Computed values

Q: What does r²SCAN+rVV10 with HSE06 band edges give for the InGaO3(11-20) (P63/mmc)/Sr2In2O5(100) (Ima2) interface?
A: The valence band offset (InGaO3 relative to Sr2In2O5) is -2.19 eV and the conduction band offset (InGaO3 relative to Sr2In2O5) is -1.20 eV.

Q: What does r²SCAN+rVV10 with HSE06 band edges give for the InNbO4(110) (P2/c)/ZnTe(110) (F-43m) interface?
A: The valence band offset (InNbO4 relative to ZnTe) is -2.78 eV and the conduction band offset (InNbO4 relative to ZnTe) is 0.0502 eV.

Task: estimate the r²SCAN+rVV10 with HSE06 band edges result for P-3m1 BaMg2As2(0001) on I4/mmm Pr2O2Te(103) (remark: 4f levels left out).
Answer: valence band offset (BaMg2As2 relative to Pr2O2Te) 0.294 eV and conduction band offset (BaMg2As2 relative to Pr2O2Te) -0.379 eV

Task: estimate the r²SCAN+rVV10 with HSE06 band edges result for the ScAlN2(010) (Pmc21) [wurtzite (10-10)]/BaO2(001) (I4/mmm) interface.
Answer: valence band offset (ScAlN2 relative to BaO2) 1.13 eV and conduction band offset (ScAlN2 relative to BaO2) 1.49 eV

Task: estimate the r²SCAN+rVV10 with HSE06 band edges result for the BaH2(100) (Pnma)/Ga2Te5(101) (I4/m) interface, lattice match 3.
Answer: valence band offset (BaH2 relative to Ga2Te5) -0.959 eV and conduction band offset (BaH2 relative to Ga2Te5) 1.43 eV

Q: What does r²SCAN+rVV10 with HSE06 band edges give for P-4m2 AlInAs2(100) [zincblende (110)] on I-42d CuGaS2(110)?
A: The valence band offset (AlInAs2 relative to CuGaS2) is -0.438 eV and the conduction band offset (AlInAs2 relative to CuGaS2) is -1.22 eV.

Task: estimate the r²SCAN+rVV10 with HSE06 band edges result for the Tl2O(0001) (R-3m)/Ba4Ta2O9(0001) (P63/m) interface.
Answer: valence band offset (Tl2O relative to Ba4Ta2O9) -0.341 eV and conduction band offset (Tl2O relative to Ba4Ta2O9) -4.98 eV

Q: What does r²SCAN+rVV10 with HSE06 band edges give for the GeAsSe(001) (Pnna)/CdSe(11-20) (P63mc) interface?
A: The valence band offset (GeAsSe relative to CdSe) is 0.0210 eV and the conduction band offset (GeAsSe relative to CdSe) is 0.841 eV.

Task: estimate the r²SCAN+rVV10 with HSE06 band edges result for the ZnSiO3(110) (C2/c)/HfGeO4(001) (I41/a) interface.
Answer: valence band offset (ZnSiO3 relative to HfGeO4) -0.182 eV and conduction band offset (ZnSiO3 relative to HfGeO4) -0.875 eV

Q: What does r²SCAN+rVV10 with HSE06 band edges give for the HfO2(100) (Pca21)/Ta2O5(111) (C2/c) interface, lattice match 2?
A: The valence band offset (HfO2 relative to Ta2O5) is -0.198 eV and the conduction band offset (HfO2 relative to Ta2O5) is 1.16 eV.

Q: What does r²SCAN+rVV10 with HSE06 band edges give for the BiNbO4(010) (Pnna)/MoSe2(0001) (P63/mmc) interface?
A: The valence band offset (BiNbO4 relative to MoSe2) is -0.612 eV and the conduction band offset (BiNbO4 relative to MoSe2) is 2.13 eV.

Task: estimate the r²SCAN+rVV10 with HSE06 band edges result for the GeTe(100) (Fm-3m)/ZnGa2O4(100) (Fd-3m) interface.
Answer: valence band offset (GeTe relative to ZnGa2O4) 4.06 eV and conduction band offset (GeTe relative to ZnGa2O4) -0.0746 eV

Task: estimate the r²SCAN+rVV10 with HSE06 band edges result for the ZnO2H2(010) (P212121)/WSe2(0001) (P63/mmc) interface.
Answer: valence band offset (ZnO2H2 relative to WSe2) -2.30 eV and conduction band offset (ZnO2H2 relative to WSe2) 1.20 eV

Q: What does r²SCAN+rVV10 with HSE06 band edges give for the CaO(100) (Fm-3m)/CdTe(110) (F-43m) interface, lattice match 2?
A: The valence band offset (CaO relative to CdTe) is -0.831 eV and the conduction band offset (CaO relative to CdTe) is 3.19 eV.

Q: What does r²SCAN+rVV10 with HSE06 band edges give for the BeO(11-20) (P63mc)/SnO2(100) (P42/mnm) interface?
A: The valence band offset (BeO relative to SnO2) is 0.345 eV and the conduction band offset (BeO relative to SnO2) is 7.09 eV.

Q: What does r²SCAN+rVV10 with HSE06 band edges give for the MoO3(100) (Pnma)/SnO(001) (P4/nmm) interface, lattice match 2?
A: The valence band offset (MoO3 relative to SnO) is -2.53 eV and the conduction band offset (MoO3 relative to SnO) is 0.429 eV.

Q: What does r²SCAN+rVV10 with HSE06 band edges give for the Ge(100) (Fd-3m)/BiSe2(100) (C2/m) interface?
A: The valence band offset (Ge relative to BiSe2) is 0.384 eV and the conduction band offset (Ge relative to BiSe2) is 0.111 eV.

Q: What does r²SCAN+rVV10 with HSE06 band edges give for R-3m KPrS2(10-14) on Pm-3m BaSnO3(110) (remark: 4f levels left out)?
A: The valence band offset (KPrS2 relative to BaSnO3) is 2.18 eV and the conduction band offset (KPrS2 relative to BaSnO3) is 2.67 eV.

Q: What does r²SCAN+rVV10 with HSE06 band edges give for P63/mmc Al5C3N(0001) on F-43m AlSb(111)B?
A: The valence band offset (Al5C3N relative to AlSb) is -1.88 eV and the conduction band offset (Al5C3N relative to AlSb) is -1.13 eV.

Q: What does r²SCAN+rVV10 with HSE06 band edges give for the NaF(100) (Fm-3m)/Te2SO7(010) (Pmn21) interface?
A: The valence band offset (NaF relative to Te2SO7) is 0.730 eV and the conduction band offset (NaF relative to Te2SO7) is 4.74 eV.

Task: estimate the r²SCAN+rVV10 with HSE06 band edges result for the Sr3P2O8(0001) (R-3m)/WS2(0001) (P63/mmc) interface.
Answer: valence band offset (Sr3P2O8 relative to WS2) -0.500 eV and conduction band offset (Sr3P2O8 relative to WS2) 5.53 eV

Q: What does r²SCAN+rVV10 with HSE06 band edges give for the CaCd2As2(0001) (P-3m1)/GaAs(111)B (F-43m) interface?
A: The valence band offset (CaCd2As2 relative to GaAs) is 0.194 eV and the conduction band offset (CaCd2As2 relative to GaAs) is -0.206 eV.

Q: What does r²SCAN+rVV10 with HSE06 band edges give for the SnS2(0001) (P-3m1)/Bi2Se3(0001) (R-3m) interface?
A: The valence band offset (SnS2 relative to Bi2Se3) is -1.37 eV and the conduction band offset (SnS2 relative to Bi2Se3) is 0.692 eV.

Task: estimate the r²SCAN+rVV10 with HSE06 band edges result for the ZnS(110) (F-43m)/Lu2O3(110) (Ia-3) interface.
Answer: valence band offset (ZnS relative to Lu2O3) 1.90 eV and conduction band offset (ZnS relative to Lu2O3) -0.417 eV